Simulation summary

neutral Fe atom interacting with a neutral Pd atom in vacuum, lowest electronic state found by scalar-relativistic r2SCAN -> HOMO energy at 0.7 Å -4.30 eV, HOMO energy at 0.8 Å -4.40 eV, HOMO energy at 0.9 Å -4.46 eV, HOMO energy at 1 Å -4.39 eV, HOMO energy at 1.1 Å -4.16 eV, HOMO energy at 1.2 Å -4.05 eV
monoclinic HfO2 (P21/c), interstitial Ru, charge -1, spin 1/2, about C1 symmetry, nucleus: O with 1 Ru at 2.11 Å and 4 Hf at 2.13 to 2.35 Å, 2.11 Å from the atom with the most spin by hybrid DFT (HSE06) (remark: this charge is never the stable one) -> principal component of A(¹⁷O) with the smallest absolute value -8.13 MHz, ¹⁷O principal hyperfine coupling constant (middle by magnitude) -8.44 MHz, principal component of A(¹⁷O) with the largest absolute value -10.8 MHz, core contribution to the ¹⁷O Fermi contact term -0.17 MHz
aqueous conversion of [Y(OH)4(H2O)2]⁻ (distorted octahedral, singlet) to [Y(OH)4]⁻ (tetrahedral, singlet), balanced by liquid water by ωB97M-V/SMD//B3LYP-D4 with no outer waters (remark: not checked against measurements) -> standard Gibbs free energy change at 25 °C -7.6 kJ mol⁻¹
tausonite (TiSrO₃), titanium-site aluminum (Al_Ti) by DFT (r2SCAN) (remark: this charge state isn't settled) -> QTAIM charge of the Al atom with the defect in the +1 charge state 2.60 e
[Pb(NO₃)(H₂O)₄]⁺ cation in water, roughly square pyramidal, singlet, ligand bound by 1 O; ligand, in any protonation state: nitrate by ωB97M-V/SMD//B3LYP-D4 with 12 explicit outer waters -> combined IAO charge of all outer-sphere H2O molecules 0.23 e
amorphous In-Ga oxide (In:Ga = 1:1), O atom (bonded to 2 In and 1 Ga; 2.72 Å from the defect) at an O vacancy (charge 0; the missing O was bonded to 2 In and 1 Ga; nearest metals Ga at 1.5 Å, In at 1.7 Å, In at 2.7 Å, Ga at 3.1 Å and Ga at 3.2 Å) by DFT (r2SCAN) (remark: not checked against measurements; a learned potential made the glass; with the core hole its sign may differ) -> O 1s XPS binding energy shift (initial-state approximation) referenced to the mean of all O sites in the defect-free film 0.05 eV, initial-state O 1s core-level binding energy shift relative to the same atom in the defect-free structure 0.34 eV
amorphous In-Zn oxide (In:Zn = 2:1), H atom (neighbours Zn at 1.72 Å (which has 4 O), In at 1.86 Å (4 O); nearest O at 2.73 and 2.84 Å) at an O vacancy holding two H (charge +2; as one H on metal and a hydroxyl; the missing O was bonded to 2 In and 2 Zn; nearest metals In at 2.0 Å, Zn at 2.1 Å, In at 2.7 Å, Zn at 3.3 Å and Zn at 3.4 Å) by LAK on r2SCAN geometries (remark: such values missed their lab check, which had only other elements; a learned potential made the glass) -> ²H quadrupole coupling C_Q (eQV_zz/h) 0.069 MHz, EFG tensor asymmetry 0.14
reaction Rh(hfac)(CO)2(g) + 5/4 N2H4(g) → Rh(s) + CF3CHO(g) + 2 HCN(g) + 3 CO(g) + 1/4 N2(g) + 3 HF(g), hfac: hexafluoroacetylacetonate by ωB97M(2) with measured sublimation enthalpies (remark: the same calculation in ωB97M-V missed its lab check) -> enthalpy of reaction at 298 K 1.27 eV
a-InZnO (In:Zn = 1:1), O atom (neighbours Zn at 1.93 Å (which has 5 O), In at 1.99 Å (5 O), In at 2.11 Å (6 O)), defect-free, quenched sample 3, 1 eV broadening, energy scale calibrated to ZnO's measured peak by r2SCAN with half a core hole (remark: not checked against measurements; a learned potential made the glass) -> absolute height of the 1st of 4 peaks in the oxygen K-edge absorption spectrum 0.83 Mb, oxygen K-edge photoabsorption cross section at peak 2 of 4 1.02 Mb, σ_peak (O K-edge XAS, peak 3 of 4) 0.75 Mb, photoabsorption cross-section σ at O K-edge peak 4 of 4 0.44 Mb
amorphous hydrogenated silicon carbide (a-SiC:H) containing 42 at.% hydrogen (Si₄₀C₄₄H₆₀ model), reaction Si-CH3 + H2O → Si-OH + CH4 of one molecule with one Si-CH3 bond, at one 1.88 Å bond picked for a low transition state, with the attacked Si bonded to 2 C and 2 Si, and the leaving C to 3 H and 1 Si at angles of 108°, 109° and 114° to the bond, with the molecule beside it, before it reacts by r2SCAN+rVV10 (remark: the glass is a bond-switching model) -> distance between the attacked Si and the leaving C 1.88 Å, distance between the attacked Si and the O of the molecule 4.28 Å, O(molecule)–H(transferred) distance 0.97 Å, distance between the leaving C and the transferred H 4.29 Å
the reaction Ru(CH3)Cp(CO)2* + O* → Ru(CH2)Cp(CO)2* + OH* on Ru(0001) by RPBE//rev-vdW-DF2 (remark: this method puts whole depositions too far uphill) -> reaction energy with each species adsorbed separately 0.06 eV
short-circuited Pt(001)/PbTiO₃(001)/Pt(001) capacitor with a tetragonal P4mm film, 21 cation planes thick, ending in TiO2, fcc Pt strained to fit the film, abrupt single-domain model, planes counted from the interface that the polarization points away from by r2SCAN+rVV10 (remark: not checked against measurements) -> DOS at the Fermi level in cation layer 19 0.024 per eV per cation, DOS at the Fermi level in cation layer 20 0.045 per eV per cation, DOS at the Fermi level in cation layer 21 0.28 per eV per cation
(111)[1-10] symmetric tilt grain boundary in MoSi₂ with the C11b structure by RPBE (remark: not checked against measurements) -> work of separation (W_sep) 2.59 J m-2
isolated neutral Ge–Ge atom pair, lowest electronic state found by scalar-relativistic r2SCAN -> HOMO energy at 0.25 Å -1.64 eV, HOMO energy at 0.3 Å -3.05 eV, HOMO energy at 0.35 Å -5.45 eV, HOMO energy at 0.4 Å -4.25 eV, HOMO energy at 0.45 Å -3.76 eV, HOMO energy at 0.5 Å -1.85 eV
dissociative electron ionisation of an isolated AsF₂Br molecule giving neutral AsFBr, F⁺ and 2 outgoing electrons by ωB97M-V//ωB97X-D3(BJ) (remark: not checked against measurements) -> minimum energy thermochemically required for the reaction at 0 K 22.11 eV
gas-phase reaction TiEt(OMe)3 → Ti(OMe)3 + Et by a collision-limit estimate on r2SCAN-D4//PBE0-D3(BJ) (remark: not checked against measurements) -> upper bound on log10(k∞/s⁻¹) at 200 °C -3.1, upper bound on log10(k∞/s⁻¹) at 300 °C 1.1, upper bound on log10(k∞/s⁻¹) at 400 °C 4.1
gaseous Pt(acac), name: (acetylacetonato)platinum by ωB97M-V//ωB97X-D3(BJ) (remark: not checked against measurements) -> ionisation energy (vertical) 7.48 eV, first adiabatic ionization energy 7.06 eV, vertical first electron affinity 0.72 eV, adiabatic electron affinity (AEA) 1.09 eV, first VDE of the corresponding monoanion 1.41 eV
Ir(111), with a quarter layer of O in fcc hollows (2×2), C atom (in C14H17Ru; bonded to 3 H and C) of the adsorbed product of the step Ru(EtCp)2 → C14H17Ru* + H* (Ru(EtCp)2 dissociates at a C-H bond of an ethyl's CH3), coverage 0.98 per nm² by r2SCAN ΔSCF on r2SCAN+rVV10 geometries (remark: its lab check passed, but had no case like this; the product may have lower forms) -> binding energy of the C 1s photoemission line (zero at the Fermi level, calibrated using one measured line) 284.18 eV
aqueous [CrO2F4]²⁻, octahedral, singlet by ωB97M-V/SMD//B3LYP-D4 with no outer waters -> HOMO eigenvalue -10.437 eV, LUMO energy (may be a diffuse state) -1.444 eV, continuum solvation energy -892.9 kJ mol⁻¹, dipole moment relative to the centre of mass 5.09 D
the aqueous cleavage of the Ga-O bond of Ga(OH)2(H2O)-OSn(OH)3 (a cluster model of an oxide of In, Ga, Zn or Sn, such as IGZO or ITO) by H3PO4, 3 further explicit waters, etchant at 1 mol/L, a path on which the metal first binds the new group by ωB97M-V/SMD//B3LYP-D4 (remark: this method missed its lab check; includes the metal's uptake of water; the metal may hold too few waters; forms with a further bridge, which can be much lower, were left out) -> reactant-complex free energy at 25 °C, referenced to the free reactants -70.0 kJ mol⁻¹, free energy of TS1 (Ga–O formation with H transfer) relative to the isolated reactants at 25 °C -67.5 kJ mol⁻¹, intermediate free energy referenced to the free reactants (bond not yet broken, entering group other than water bonded to the metal, 25 °C) -92.5 kJ mol⁻¹, Gibbs free energy of the product complex relative to the separated reactants at 25 °C -67.1 kJ mol⁻¹
reaction of HF with InCl₂(H₂O)–PH₂ (model compound for InP) that cleaves the In–P linkage in aqueous solution, 3 further explicit waters, etchant at 1 mol/L, a path on which the metal first binds the new group by ωB97M-V/SMD//B3LYP-D4 (remark: this method missed its lab check; the change with temperature is unreliable; the metal has fewer neighbors than in many solids, so may react far more easily than its film; the metal may hold too few waters; ωB97M-V's barriers on metals are below measured ones) -> overall free-energy barrier ΔG‡ (80 °C, largest climb from the reactants or any earlier minimum) 76.6 kJ mol⁻¹, log10 of the Eyring rate constant per bond (s⁻¹) at 80 °C and 1 M etchant 1.5
clean Re(0001), etch step ClF3(g) → ClF (on 3 Re) + F (on 1 Re) + F (on 3 Re) (ClF3 breaking its Cl-F bond), 1.05 nm² cell by r2SCAN+rVV10 (remark: not checked against measurements; no saddle was found) -> transition-state energy relative to the initial state of the path 0.00 eV
gaseous YCl3(NHMe2), name: trichloro(dimethylamine)yttrium by r2SCAN-D4//ωB97X-D3(BJ) (remark: not checked against measurements) -> ionisation energy (vertical) 9.96 eV, IE_ad (cation made up of loosely associated fragments) 8.97 eV, adiabatic electron affinity (AEA) 0.53 eV, first VDE of the corresponding monoanion 1.34 eV
β-Ga₂O₃ (C2/m) containing W_Ga defects at 9.5×10²⁰ cm⁻³ (2.5% of all Ga sites), periodic array of neutral dopants, site beside 6 O, at the undoped r2SCAN lattice, no spin-orbit coupling by DFT (r2SCAN) (remark: not checked against measurements; one dopant per cell can't show mixed charge states; dopant states pin the Fermi level, so the carrier count is an estimate) -> free-electron density normalized to the dopant density (n/N_dop) 0.20
H-terminated Si(110) except at the reaction site, reaction SiH4(g) → SiH3* + H* (dissociative adsorption; SiH3 goes to the Ge atom and H to the Si atom) at two bonded surface atoms (bare Si and bare Ge), 1.25 nm² cell by r2SCAN+rVV10 -> d(Si–Ge) at the TS (bond formed) 2.86 Å, d(H–Si) at the TS (bond formed) 1.58 Å, TS bond length of the Si–H bond that is cleaved 1.80 Å, lower bound on the imaginary frequency of the transition state 215 cm^-1
bixbyite In2O3 (Ia-3), Cu on In's site, S6-symmetric In site, charge +2, no free-carrier scattering by HSE06 (partly with r2SCAN force constants) + T-matrix and Boltzmann transport (remark: the same calculation in r2SCAN missed its lab check on dopants that give free carriers; the defect's scattering is probably a little low) -> defect concentration at which κ_latt(300 K) is 10% below its defect-free value 1.2e+20 per cm³
gaseous MoI4, 10 Pa in 100 Pa of N2 by ωB97M-V//PBE0-D3(BJ) (remark: not checked against measurements; a ground state's spin is unsure) -> log10 of the monomeric fraction of all formula units in equilibrium at 100 °C 0.0, log10 of the monomeric fraction of all formula units in equilibrium at 200 °C 0.0, log10 of the monomeric fraction of all formula units in equilibrium at 300 °C 0.0, log10 of the monomeric fraction of all formula units in equilibrium at 400 °C 0.0
In adatom on a free-standing 1H-TaS₂ monolayer with a V_S2 column vacancy (top and bottom S of the same column missing), at the transition state for passing through by rev-vdW-DF2 -> out-of-plane distance from the centre plane of the sheet 0.02 Å, In Bader charge 0.01 e, Hirshfeld-partitioned spin magnetization on In 0.00 Bohr magnetons, M_tot 0 Bohr magnetons, minimum In–Ta separation 2.66 Å, distortion energy of the sheet 2.57 eV
S in place of one Ni atom 0.5 Å below the Ni/Si-terminated NiSi(111) surface, axes b < a < c, S relaxes off the site by r2SCAN+rVV10 on rescaled rev-vdW-DF2 geometries (remark: the same calculation in rev-vdW-DF2 missed its lab check on pure metals; metastable, as the impurity lies lower away from the site) -> substitutional defect formation energy E_f (μ_S from gas-phase H₂S minus H₂, μ_Ni from the ferromagnetic elemental solid) 0.09 eV, energy of segregation from the corresponding site 4.0 Å deep to this site (negative if favorable) -3.13 eV
gas-phase ion-pair formation e⁻ + MoCl(OMe) → Mo(OMe)⁺ + Cl⁻ + e⁻ by CCSD(T)//ωB97X-D3(BJ) (remark: not checked against measurements) -> minimum energy thermochemically required for the reaction at 0 K 7.90 eV
gas-phase dissociative electron attachment e⁻ + MePO3H2 → PO(OH)2 + CH3⁻, parent molecule: methylphosphonic acid by PBE0-D3(BJ)//ωB97X-D3(BJ) (remark: not checked against measurements) -> minimum energy thermochemically required for the reaction at 0 K 3.93 eV
bare TiSi₂ (001) substrate (C54 phase), Hf atom (bonded to 4 I, and to 2 Si and 2 Ti of the surface) of intact adsorbed HfI4, coverage 0.64 per nm² by r2SCAN ΔSCF on r2SCAN+rVV10 geometries (remark: not checked against measurements; the thin slab distorts; the surface is metastable, as it has a lower form; less sure for a transition metal in a compound) -> EB(Hf 4f7/2) + Φ(adsorbate-free surface) − EB(Hf 4f7/2 of Hf bonded to 4 I in gas-phase HfI₄) -4.38 eV, initial-state contribution to ΔCEBE(Hf 4f7/2) w.r.t. Hf bonded to 4 I in an isolated HfI₄ molecule, with the work function φ of the adsorbate-free slab added -2.04 eV, relaxation contribution to the Hf 4f7/2 chemical shift relative to Hf bonded to 4 I in the free HfI₄ molecule, after addition of the adsorbate-free substrate's work function -2.34 eV